Within r²SCAN+rVV10 shifted to the HSE06 gap, Pt(NH3)2Cl2 (dichlorodiammineplatinum(II)) (#2) is found to have a refractive index at 589 nm (at 42° from c) of 1.87, a refractive index at 589 nm (at 28° from a) of 1.90 and a refractive index at 589 nm (at 14° from b) of 1.93.